Computed values

Zn diffusion along the (10-13)[1-210] symmetric tilt grain boundary in hcp Ru | DFT-PBEsol (remark: the same calculation in r2SCAN missed its lab check) | energy of the substitutional Zn above the most stable state of Zn there 0.00 eV | energy of the pair of substitutional Zn and a vacancy on Ru sites above the most stable state of Zn there 1.97 eV
Zn diffusion along the coincident-site Cu(111)/Al$_2$O$_3$(0001) heterointerface (Al-terminated α-Al$_2$O$_3$), 13:4 lattice match, 13.9° rotation, strains of -4.2% and -4.2% in Al$_2$O$_3$ | DFT-r2SCAN (remark: this method missed its lab check; an idealized interface; the cell's two interfaces act on each other across the thin layer) | energy of the substitutional Zn above the most stable state of Zn there 0.00 eV
Zn diffusion along the Σ5 (310)[001] symmetric tilt grain boundary in fcc Rh | DFT-r2SCAN (remark: this method missed its lab check) | energy of the substitutional Zn above the most stable state of Zn there 0.00 eV | energy of the pair of substitutional Zn and a vacancy on Rh sites above the most stable state of Zn there 1.27 eV | energy of the Zn interstitial or interstitialcy above the most stable state of Zn there 0.59 eV